First-principles data

According to r²SCAN, CaMg₃Ag₂ (space group P6₃/mmc) has a formation energy of -0.18 eV per atom.